First-principles data

- Mn₂Al₅Ga (Cmmm, no. 65): r2SCAN average distance from Ga to its 12 nearest neighbors 2.706 Å